Simulation summary

Crystal  Space group  Case  lab value  Method  Remark  Result
NiFe  C2/m  -  Fe0.5Ni0.5 (alloy, Fm-3m): ordered moment = 2.54 μB (single crystal, for Fe, 300 K, disordered, neutron scattering)  LDA  -  density of states within about 0.4 eV of the Fermi energy 1.016 states/eV per atom; spin polarization near EF -10.04 %; maximum site-projected spin moment 2.385 Bohr magnetons
Li3Rh6Si2Ge  Immm  -  -  GGA-PBEsol  -  density of states within about 0.4 eV of the Fermi energy 0.266 states/eV per atom; polycrystalline shear modulus in the Voigt-Reuss-Hill approximation 114.1 GPa; polycrystalline Young's modulus (Hill) 288.4 GPa; highest Gamma-point phonon wavenumber of the calculated cell 505.0 cm⁻¹; E_mix (ref. LiRh₂Ge and LiRh₂Si, both Fm-3m) 2.021 meV per atom; ν_VRH 0.264
V3C2Si  P63/mmc  -  -  vdW-DF2  -  density of states within about 0.4 eV of the Fermi energy 0.799 states/eV per atom
hcp aluminium  P6₃/mmc  -  -  HSE  -  density of states within about 0.4 eV of the Fermi energy 0.358 states/eV per atom
Y₂FeZnC  P4/mmm  -  -  GGA-PBEsol  -  density of states within about 0.4 eV of the Fermi energy 0.483 states/eV per atom
AgCuSn  Pmc2₁  -  -  r²SCAN  -  density of states within about 0.4 eV of the Fermi energy 0.315 states/eV per atom; isotropically averaged Drude plasma energy 6.378 eV; mean ρ0 × λ over crystal directions 12.12 10⁻¹⁶ Ω m²
TaNb2Au6In3  Cmmm  -  -  BEEF-vdW  -  density of states within about 0.4 eV of the Fermi energy 0.510 states/eV per atom
SrRh₂Sn₂  Fmmm  -  -  HSE  -  density of states within about 0.4 eV of the Fermi energy 0.316 states/eV per atom
Fe₃GaGe₂  Cmmm  -  -  r2SCAN+rVV10  -  density of states within about 0.4 eV of the Fermi energy 0.445 states/eV per atom; spin polarization near EF -17.52 %; maximum site-projected spin moment 2.231 Bohr magnetons
Mg₂ScWS₅O  P1  -  -  HSE  -  density of states within about 0.4 eV of the Fermi energy 0.213 states/eV per atom; E_mix (ref. Mg₂ScWO₆ and Mg₂ScWS₆, both R3) 36.62 meV per atom
AgZn₅  P-62m  -  -  rVV10  -  density of states within about 0.4 eV of the Fermi energy 0.238 states/eV per atom
Ti₂WC₂Si  P3m1  -  -  HSE03  -  density of states within about 0.4 eV of the Fermi energy 0.330 states/eV per atom
L12 VIr₃  -  -  -  GGA-PBEsol  -  density of states within about 0.4 eV of the Fermi energy 0.675 states/eV per atom
beta-PdCu  -  -  -  rSCAN  -  density of states within about 0.4 eV of the Fermi energy 1.058 states/eV per atom
Hf₂SSeTe₂  P3m1  -  -  LDA+SOC  -  density of states within about 0.4 eV of the Fermi energy 0.300 states/eV per atom
ScNi₆P₄  P-6m2  -  -  r2SCAN-L  -  density of states within about 0.4 eV of the Fermi energy 0.541 states/eV per atom
Mg5CdZn4Sn2  I4/mmm  -  -  vdW-DF-cx  -  density of states within about 0.4 eV of the Fermi energy 0.344 states/eV per atom
CrTiAs₂  P-3m1  on the lattice of CrHfAs2  -  r2SCAN+rVV10  -  density of states within about 0.4 eV of the Fermi energy 0.596 states/eV per atom; maximum site-projected spin moment 3.226 Bohr magnetons
TiO3  R-3m  -  -  HSE  -  density of states within about 0.4 eV of the Fermi energy 0.283 states/eV per atom; spin polarization near EF -100 %; maximum site-projected spin moment 0.736 Bohr magnetons
HfTiIr2  Imma  -  -  HSE  -  density of states within about 0.4 eV of the Fermi energy 0.330 states/eV per atom; polycrystalline shear modulus in the Voigt-Reuss-Hill approximation 80.77 GPa; polycrystalline Young's modulus (Hill) 216.6 GPa; highest Gamma-point phonon wavenumber of the calculated cell 276.7 cm⁻¹; E_mix (ref. TiIr and HfIr, both Cmmm) 21.77 meV per atom; ν_VRH 0.341
La₄Pd₃O₈  I4/mmm  +1.6% biaxial strain in the (001) plane  -  TM  -  density of states within about 0.4 eV of the Fermi energy 0.157 states/eV per atom
Ti10PbSi  C2/m  -  -  GGA-PBEsol  doubtful: it relaxed to a cell whose proportions differ from the given one's by over 8%  density of states within about 0.4 eV of the Fermi energy 1.324 states/eV per atom
rhombohedral LaNiO₃  -  -  -  HISS  -  density of states within about 0.4 eV of the Fermi energy 0.084 states/eV per atom; spin polarization near EF 100 %; maximum site-projected spin moment 1.236 Bohr magnetons
Y₃Hg₂In  P4/mmm  -  -  vdW-DF3-opt2  -  density of states within about 0.4 eV of the Fermi energy 0.851 states/eV per atom
YMnIrGe2  F222  -  -  HSE  -  density of states within about 0.4 eV of the Fermi energy 0.348 states/eV per atom; spin polarization near EF 36.62 %; maximum site-projected spin moment 4.004 Bohr magnetons
TaNb₅S₆  P-31m  -  -  HSE  -  density of states within about 0.4 eV of the Fermi energy 0.492 states/eV per atom; polycrystalline shear modulus in the Voigt-Reuss-Hill approximation 118.6 GPa; polycrystalline Young's modulus (Hill) 298.0 GPa; highest Gamma-point phonon wavenumber of the calculated cell 394.9 cm⁻¹; E_mix (ref. NbS and TaS, both P63/mmc) -2.735 meV per atom; ν_VRH 0.256
Au₄InPd₇  P-43m  -  -  GGA-PBEsol  -  density of states within about 0.4 eV of the Fermi energy 1.202 states/eV per atom; highest Gamma-point phonon wavenumber of the calculated cell 199.1 cm⁻¹
Ga₂AlB₃N₂Sb₄  Cm  on the lattice of Ga2AlB3N2As4  -  PBEsol+D3(BJ)  -  density of states within about 0.4 eV of the Fermi energy 0.317 states/eV per atom
AgAu5In2  I4/mmm  -  -  GGA-PBEsol  -  density of states within about 0.4 eV of the Fermi energy 0.308 states/eV per atom; highest Gamma-point phonon wavenumber of the calculated cell 152.9 cm⁻¹
SrAgI₃Br₃  P1  -  -  GGA-PBEsol  -  density of states within about 0.4 eV of the Fermi energy 0.346 states/eV per atom; polycrystalline shear modulus in the Voigt-Reuss-Hill approximation 4.35 GPa; polycrystalline Young's modulus (Hill) 11.44 GPa; highest Gamma-point phonon wavenumber of the calculated cell 182.8 cm⁻¹; ν_VRH 0.315; isotropic aggregate VP 1.948 km/s
Ba2Au4AlGaGe2  C222  -  -  r²SCAN  -  density of states within about 0.4 eV of the Fermi energy 0.430 states/eV per atom; highest Gamma-point phonon wavenumber of the calculated cell 233.7 cm⁻¹; E_mix (ref. BaAu₂GaGe and BaAu₂AlGe, both I-4m2) -1.040 meV per atom
AlB2-type yttrium diboride  -  -  -  MS0  -  density of states within about 0.4 eV of the Fermi energy 0.296 states/eV per atom